r²SCAN+rVV10 run on CsTi2W5Bi intermetallic (space group P4/nmm) finished: bulk modulus = 46 GPa
r²SCAN run on HfAl2P2Se2 (space group P-3m1) finished: bulk modulus = 30 GPa
r²SCAN+D4 run on r-BN (space group R3m) finished: bulk modulus = 143 GPa; vs experimental value: bulk modulus 33.4 GPa (rhombohedral, energy-dispersive XRD)
r²SCAN+rVV10 run on lithium tantalum niobium oxide Li2TaNbO4 (space group Pmma) finished: bulk modulus = 175 GPa